MnZn2Ga in P4/mmm, #123; DFT (r2SCAN); number of electrons in occupied 3d states per Mn atom 5.9; E_F-referenced center of mass of the occupied Mn 3d partial DOS -2.74 eV; number of electrons in occupied 3d states per Zn atom 9.9; E_F-referenced center of mass of the occupied Zn 3d partial DOS -7.87 eV; number of electrons in occupied 4s states per Ga atom 1.5; E_F-referenced center of mass of the occupied Ga 4s partial DOS -7.17 eV
NiSn(SO4)2 in C2/m, #12; r2SCAN+U; largest spin magnetic moment in an atom-centered sphere 1.74 Bohr magnetons